When ferroelectric LiNbO3 (R3c) (on the r2SCAN structure) is calculated with r2SCAN with independent particles and HSE06's gap, at 589 nm, the refractive index is 2.23 and the double refraction is 0.106. In experiments on LiNbO3 (R3c), the refractive index is 2.31 (average) and the size of the birefringence is 0.09 (single crystal, at 589 nm).

When B<sub>2</sub>BaCuO<sub>5</sub> (C2) is calculated with PBEsol+U (remark: of the electrons alone, at long wavelengths, on the crystal relaxed again in that), the refractive index is 1.80 and the double refraction is 0.209.

When KF (Fm-3m) (on the r2SCAN+rVV10 structure) is calculated with r2SCAN (remark: of the electrons alone, at long wavelengths), the refractive index is 1.40 and the double refraction is 0.000. Experimentally, it has a refractive index of 1.355 (extrapolated to infinite wavelength).

When Cu3CdTi4O12 (Im-3) is calculated with BLYP (remark: of the electrons alone, at long wavelengths), the refractive index is 3.28 and the double refraction is 0.000.